crystal & space group & system & theory & remark & result \\
\hline
PdCuAl$_{2}$ & #225 & Ni$_{\mathrm{Pd}}$ defect, on 1 of 8 sublattice sites & r2SCAN & - & electronic density of states near the Fermi level (within about 0.4 eV) 0.197 states/eV per atom \\
Hg2ZnSTe2 & I-4m2 & - & PBEsol & without LO-TO splitting & ω$_{max}$(Γ) 225 1/cm \\
Sr$_{2}$Cu$_{2}$BiSb & #12 & - & r2SCAN & - & modulus of rigidity (Hill average) 34.62 GPa; Young's modulus (Voigt–Reuss–Hill average) 84.35 GPa; mixing energy relative to SrCuBi and SrCuSb in the P63/mmc structure 0.947 meV atom⁻¹; ν$_{H}$ 0.218; polycrystalline longitudinal elastic wave velocity v$_{l}$ 3.839 km s⁻¹; speed of sound (shear waves, polycrystal) 2.304 km s⁻¹ \\
Cu$_{3}$BiSe$_{4}$(1 1 0) slab & #31 & 10.4 Å slab & MS-PBEl & - & electronic density of states near the Fermi level (within about 0.2 eV) 0.671 states/eV per atom \\
YCu$_{4}$Al$_{2}$ & #139 & - & PET-OMat-S (machine-learned potential) & without LO-TO splitting & ω$_{max}$(Γ) 461 1/cm \\
SrAuZnSi$_{2}$ & #119 & - & PBEsol & - & calculated band gap 0.0 eV \\
ZrTiTe4 & P2/m & - & HSE06+D3(BJ) & - & calculated band gap 0.0 eV \\
CuPd$_{5}$AuSn & #38 & - & PET-MAD-S 1.6 (machine-learned potential) & - & speed of sound (shear waves, polycrystal) 1.836 km s⁻¹; Debye temperature from elastic constants 247.1 K \\
Sn2Ge4SeTe5 & Pm & neutral Te-on-Ge antisite (next to 1 Se and 5 Te), 48-atom cell & r2SCAN & - & calculated HOMO-LUMO gap 0.000 eV \\
SnGe$_{15}$ & #38 & neutral Vac$_{\mathrm{Ge}}$ defect (site 7 of 11), 32 atoms per supercell & r2SCAN & - & mean outward relaxation of the nearest neighbours around the defect -0.593 angstrom; largest host-atom relaxation distance 2.132 angstrom \\
CaBiBS$_{4}$ & #2 & neutral Vac$_{\mathrm{S}}$ defect (site 1 of 3), 28-atom cell, μ$_{i}$ = μ$_{i}$(pure element) & r2SCAN+D3(BJ) & - & defect formation energy 3.5 eV \\
SrCoTeO$_{5}$(1 1 0) slab & #15 & 10.4 Å slab & PBEsol & - & surface energy σ 0.7 J/m² \\
Y$_{4}$SnSbSeS & #10 & - & r2SCAN & - & density ρ 5.559 g/cc; mean distance to the closest neighbouring atom 2.942 angstrom; lattice parameter along the a axis 7.265 angstrom; lattice parameter b 4.216 angstrom; lattice parameter c 7.316 angstrom; β angle of the conventional unit cell 109.5 deg \\
Hg$_{2}$Zn$_{3}$S$_{2}$Te$_{3}$ & #44 & - & Stillinger-Weber (force field) & - & mean atomic volume 27 Å³/atom \\
SrLa$_{2}$AlO & #123 & neutral La$_{\mathrm{i}}$ defect, 30-atom cell, μ$_{i}$ = μ$_{i}$(pure element) & PET-OMAD-S (machine-learned potential) & - & defect formation energy 1.1 eV \\
Fe3GaSn2 & P6/mmm & - & vdW-DF2 & - & maximum atom-resolved spin moment 1.898 μB \\